DFT results

- amorphous HfO<sub>2</sub> surface bearing 6.7 OH groups per nm², reaction O-H* + Si2H6 → O-SiH2(SiH3)* + H2, 1.19 nm² periodic slab, gas held at 10 Pa: transition-state theory on optB88-vdW//r2SCAN+rVV10 (remark: r2SCAN+rVV10 missed its lab check on sticking probabilities; one patch of a glass that a learned potential made) Arrhenius activation energy of the surface reaction starting from the adsorbed state at 250 °C 0.72 eV, log10 of the surface reaction rate constant relative to the adsorbed state, k in s⁻¹, T = 250 °C 3.8, log10 of the backward rate constant (s⁻¹) at 250 °C 2.6, log10 of the reactive sticking coefficient at 250 °C -5.9
- clean Mo(110), reaction C6H5* + H2 → C6H6 + H* at a full inhibitor layer of C6H6 (bound by C6H6 → C6H5* + ½ H2; 2.6 per nm²), 1.54 nm² periodic slab, gas held at 10 Pa: transition-state theory on r2SCAN+rVV10 (remark: this method missed its lab check on layers' densities and losses; a lower path may exist) Arrhenius activation energy of the surface reaction starting from the adsorbed state at 250 °C 0.51 eV, log10 of the attempt frequency for reaction from the adsorbed state in s⁻¹ at 250 °C 11.4, log10 of the surface reaction rate constant relative to the adsorbed state, k in s⁻¹, T = 250 °C 6.5, log10 of the backward rate constant (s⁻¹) at 250 °C -0.4, log10 of the reactive sticking coefficient at 250 °C -11.2
- bare TiN(100), reaction [C6H5N]H* + Mn(iPr-amd)2 → [C6H5N]Mn(iPr-amd)* + HiPr-amd (Mn(iPr-amd)2 = bis(N,N'-diisopropylacetamidinato)manganese) at a full inhibitor layer of aniline (bound by aniline → C6H6N* + ½ H2; 4.5 per nm²), less one molecule per cell,, 1.78 nm² cell, gas at 10 Pa: transition-state theory on rev-vdW-DF2//r2SCAN+rVV10 (remark: not checked against measurements; a higher saddle may lie on the way; an unconfirmed saddle; with estimated vibrations) Arrhenius activation energy of the surface reaction starting from the adsorbed state at 250 °C 3.10 eV, log10 of the surface reaction rate constant relative to the adsorbed state, k in s⁻¹, T = 250 °C -17.8, log10 of the backward rate constant (s⁻¹) at 250 °C 11.1, log10 of the reactive sticking coefficient at 250 °C -32.0
- non-crystalline Si<sub>3</sub>N<sub>4</sub> with 4.3 surface NH<sub>2</sub> and 4.3 surface NH per square nanometer, reaction N-H* + Hf(NMe2)4 → N-Hf(NMe2)3* + HNMe2 (Hf(NMe2)4 = tetrakis(dimethylamido)hafnium) at a full inhibitor layer of pinacolborane (bound by HBpin + H* → BC6H12O2* + H2; 1.7 per nm²), 1.16 nm² periodic slab, gas held at 10 Pa: transition-state theory on ωB97M-V//r2SCAN+rVV10 (remark: not checked against measurements; its edge-sharing tetrahedra may be unusually reactive; one patch of a glass that a learned potential made; the slab has a lower form; with estimated vibrations) Arrhenius activation energy of the surface reaction starting from the adsorbed state at 250 °C 1.23 eV, log10 of the surface reaction rate constant relative to the adsorbed state, k in s⁻¹, T = 250 °C -4.9, log10 of the backward rate constant (s⁻¹) at 250 °C 10.1, log10 of the reactive sticking coefficient at 250 °C -15.6
- clean W(110), reaction [C6H5N]H* + AlMe2(OiPr) → [C6H5N]AlMe(OiPr)* + CH4 (AlMe2(OiPr) = isopropoxodimethylaluminium) at a full inhibitor layer of aniline (bound by aniline → C6H6N* + ½ H2; 2.7 per nm²), 1.48 nm² periodic slab, gas held at 10 Pa: transition-state theory on rev-vdW-DF2//r2SCAN+rVV10 (remark: not checked against measurements; with estimated vibrations) Arrhenius activation energy of the surface reaction starting from the adsorbed state at 250 °C 1.22 eV, log10 of the surface reaction rate constant relative to the adsorbed state, k in s⁻¹, T = 250 °C 1.3, log10 of the backward rate constant (s⁻¹) at 250 °C -0.8, log10 of the reactive sticking coefficient at 250 °C -8.4
- amorphous SiO2 with 4.1 OH per nm², reaction OH* + Si(OH)(OtBu)3 → C12H27O4Si* + H2O (Si(OH)(OtBu)3 = tris(tert-butoxy)(hydroxy)silane) at a full inhibitor layer of (dimethylamino)trimethylsilane (bound by SiMe3(NMe2) + H* → SiC3H9* + C2H7N; 2.8 per nm²), 1.45 nm² cell, gas at 10 Pa: transition-state theory on ωB97M-V//r2SCAN+rVV10 (remark: not checked against measurements; one patch of a glass that a learned potential made; the slab has a lower form; with estimated vibrations) Arrhenius activation energy of the surface reaction starting from the adsorbed state at 250 °C 2.53 eV, log10 of the surface reaction rate constant relative to the adsorbed state, k in s⁻¹, T = 250 °C -11.8, log10 of the reactive sticking coefficient at 250 °C -24.6
- clean Cu(111), reaction [C8H18O3P]* + Ru(tmm)(CO)3 → [C8H18O3P]Ru(tmm)(CO)2* + CO (Ru(tmm)(CO)3 = tricarbonyl(trimethylenemethane)ruthenium) at a full inhibitor layer of octylphosphonic acid (bound by OctPO3H2 → PC8H18O3* + ½ H2; 5.4 per nm²), less one molecule per cell,, 1.48 nm² periodic slab, gas held at 10 Pa: transition-state theory on rev-vdW-DF2//r2SCAN+rVV10 (remark: not checked against measurements; from a constrained structure, not a true saddle; its electronic state is in doubt; the reference layer relaxed to a lower form; with estimated vibrations) Arrhenius activation energy of the surface reaction starting from the adsorbed state at 250 °C 4.24 eV, log10 of the surface reaction rate constant relative to the adsorbed state, k in s⁻¹, T = 250 °C -28.3, log10 of the reactive sticking coefficient at 250 °C -43.7
- amorphous WO3 with 4.1 OH per nm² (a model of tungsten's native oxide), reaction C4H10O3P* + H2 → BuPO3H2 + H* at a full inhibitor layer of butylphosphonic acid (bound by BuPO3H2 + OH* → PC4H10O3* + H2O; 1.4 per nm²), 1.46 nm² cell, gas at 10 Pa: transition-state theory on ωB97M-V//r2SCAN+rVV10 (remark: r2SCAN+rVV10 missed its lab check on layers' densities and losses; a lower path may exist; one patch of a glass that a learned potential made) Arrhenius activation energy of the surface reaction starting from the adsorbed state at 250 °C 2.45 eV, log10 of the surface reaction rate constant relative to the adsorbed state, k in s⁻¹, T = 250 °C -13.1, log10 of the backward rate constant (s⁻¹) at 250 °C 1.6, log10 of the reactive sticking coefficient at 250 °C -26.2
- clean Ru(0001), reaction [C4H9S]* + TiBr4 → Br* + [C4H9S]TiBr3 at a full inhibitor layer of butanethiol (bound by BuSH → C4H9S* + ½ H2; 5.7 per nm²), less one molecule per cell,, 1.57 nm² periodic slab, gas held at 10 Pa: transition-state theory on optB88-vdW//r2SCAN+rVV10 (remark: not checked against measurements; from a constrained structure, not a true saddle; the adsorbed precursor is ionized, so this holds only at about one per cell; the products lie above the transition state; the top may be a constrained point on the way into the layer; with estimated vibrations) Arrhenius activation energy of the surface reaction starting from the adsorbed state at 400 °C 0.90 eV, log10 of the surface reaction rate constant relative to the adsorbed state, k in s⁻¹, T = 400 °C 6.1
- amorphous Al<sub>2</sub>O<sub>3</sub> surface bearing 7.2 OH groups per nm², reaction O-H* + MoO2(acac)2 → O-MoO2(acac)* + Hacac (MoO2(acac)2 = bis(acetylacetonato)dioxomolybdenum) at a full inhibitor layer of acetic acid (bound by AcOH + OH* → C2H3O2* + H2O; 5.4 per nm²), 1.11 nm² periodic slab, gas held at 10 Pa: transition-state theory on HSE06-D3(BJ)//r2SCAN+rVV10 (remark: not checked against measurements; crowded by its periodic images; one patch of a glass that a learned potential made; the inhibitors move aside, over an unknown barrier; the reference layer relaxed to a lower form; the slab has a lower form; with estimated vibrations) Arrhenius activation energy of the surface reaction starting from the adsorbed state at 250 °C 2.76 eV, log10 of the surface reaction rate constant relative to the adsorbed state, k in s⁻¹, T = 250 °C -16.4
- Si(110), with one H on each top Si atom, reaction Si-H* + GeCl4 → Si-Cl* + GeHCl3, 1.25 nm² cell, gas at 10 Pa: transition-state theory on ωB97M-V//r2SCAN+rVV10 (remark: r2SCAN+rVV10 missed its lab check on sticking probabilities) Arrhenius activation energy of the surface reaction starting from the adsorbed state at 250 °C 1.98 eV, log10 of the surface reaction rate constant relative to the adsorbed state, k in s⁻¹, T = 250 °C -7.0, log10 of the backward rate constant (s⁻¹) at 250 °C -11.4, log10 of the reactive sticking coefficient at 250 °C -20.1
- bare C54-TiSi2(001), reaction Ru(PhEt)(Et-chd) → C16H21Ru* + H* (by C-H scission, with further changes of bonds; Ru(PhEt)(Et-chd) = (1-ethyl-1,4-cyclohexadiene)(ethylbenzene)ruthenium), 1.57 nm² cell, gas at 10 Pa: transition-state theory on rev-vdW-DF2//r2SCAN+rVV10 (remark: this method missed its lab check on sticking probabilities; a lower path may exist; crowded by its periodic images; other bonds change too; the adsorbed molecule has a nearly broken bond; the slab has a lower form) Arrhenius activation energy of the surface reaction starting from the adsorbed state at 250 °C 0.52 eV, log10 of the surface reaction rate constant relative to the adsorbed state, k in s⁻¹, T = 250 °C 7.0
- Si0.5Ge0.5(100), with OH on each dimer's Si and H on its Ge, on alternate sides of the row, reaction O-H* + HfCl4 → O-HfCl3* + HCl, 1.22 nm² cell, gas at 10 Pa: transition-state theory on ωB97M-V//r2SCAN+rVV10 (remark: r2SCAN+rVV10 missed its lab check on sticking probabilities; one random arrangement of the alloy) Arrhenius activation energy of the surface reaction starting from the adsorbed state at 250 °C 0.78 eV, log10 of the surface reaction rate constant relative to the adsorbed state, k in s⁻¹, T = 250 °C 5.3, log10 of the backward rate constant (s⁻¹) at 250 °C 8.7, log10 of the reactive sticking coefficient at 250 °C -0.2
- wurtzite CoO(0001) with 5.7 bridging OH per nm² (a model of cobalt's native oxide), reaction O-H* + HfCl4 → O-HfCl3* + HCl at a full inhibitor layer of 3-hexyne (bound by hexyne + H* → C6H11*; 2.8 per nm²), less one molecule per cell,, 1.40 nm² cell, gas at 10 Pa: transition-state theory on HSE06-D3(BJ)//r2SCAN+rVV10 (remark: not checked against measurements; from a constrained structure, not a true saddle; the products lie above the transition state; with estimated vibrations) Arrhenius activation energy of the surface reaction starting from the adsorbed state at 250 °C 1.15 eV, log10 of the surface reaction rate constant relative to the adsorbed state, k in s⁻¹, T = 250 °C 2.0, log10 of the reactive sticking coefficient at 250 °C 0.0
- (0001) facet of wurtzite-type ZnO bearing 5.6 bridging hydroxyl (OH) groups per square nanometer, reaction O-H* + RuCp2 → O-Ru(C5H5)* + CpH (RuCp2 = bis(cyclopentadienyl)ruthenium), 1.08 nm² periodic slab, gas held at 10 Pa: transition-state theory on HSE06-D3(BJ)//r2SCAN+rVV10 (remark: r2SCAN+rVV10 missed its lab check on sticking probabilities; the polar slab has an unscreened field) Arrhenius activation energy of the surface reaction starting from the adsorbed state at 250 °C 1.92 eV, log10 of the surface reaction rate constant relative to the adsorbed state, k in s⁻¹, T = 250 °C -6.9, log10 of the backward rate constant (s⁻¹) at 250 °C 9.8, log10 of the reactive sticking coefficient at 250 °C -16.0
- hydroxylated rutile SnO2(110), with 4.7 terminal OH and 4.7 bridging OH per nm², reaction O-H* + MoF6 → O-MoF5* + HF, 1.29 nm² cell, gas at 10 Pa: transition-state theory on r2SCAN+rVV10 (remark: this method missed its lab check on sticking probabilities; a lower path may exist; a proton moves first, over the path's highest saddle; includes a surface proton's move; other bonds change too; sensitive to the slab's thickness) Arrhenius activation energy of the surface reaction starting from the adsorbed state at 250 °C 0.38 eV, log10 of the attempt frequency for reaction from the adsorbed state in s⁻¹ at 250 °C 13.5, log10 of the surface reaction rate constant relative to the adsorbed state, k in s⁻¹, T = 250 °C 9.8
- bare Pt(111), reaction Ru(tmm)(CO)3 → C7H5O3Ru* + H* (by C-H scission; Ru(tmm)(CO)3 = tricarbonyl(trimethylenemethane)ruthenium) at a full inhibitor layer of 3-hexyne (bound by hexyne → C6H9* + ½ H2; 3.0 per nm²), less one molecule per cell,, 1.67 nm² cell, gas at 10 Pa: transition-state theory on r2SCAN+rVV10 (remark: not checked against measurements; with estimated vibrations) Arrhenius activation energy of the surface reaction starting from the adsorbed state at 250 °C 0.46 eV, log10 of the attempt frequency for reaction from the adsorbed state in s⁻¹ at 250 °C 13.1, log10 of the surface reaction rate constant relative to the adsorbed state, k in s⁻¹, T = 250 °C 8.6, log10 of the backward rate constant (s⁻¹) at 250 °C 8.7, log10 of the reactive sticking coefficient at 250 °C -3.7